Calculations on the initial uptake of bis(acetylacetonato)dicarbonylruthenium with no inhibitor on TiN(111) bearing a full monolayer of O on the next N sites, one third of them capped with H, vs. amorphous SiO$_2$ at 4.1 OH/nm² (at 10 Pa precursor) with transition-state theory on optB88-vdW//r2SCAN+rVV10 (no better than guessing on published processes) (remark: r2SCAN+rVV10 missed its lab check on sticking probabilities; first steps on ideal surfaces, not a film's selectivity; one patch of a glass that a learned potential made; the limits are for a further step that takes 1 s or no time; the slab has a lower form; this approach missed its lab check on selectivity; uptake on SiO2 is rough; uptake on oxidised TiN is rough) yield a lower limit of log10 of the uptake rate on oxidized TiN over that on SiO$_2$ at 150 °C of -6.7 and a log10 of the oxidized-TiN/SiO$_2$ uptake rate ratio, upper limit, at 150 °C of 0.9.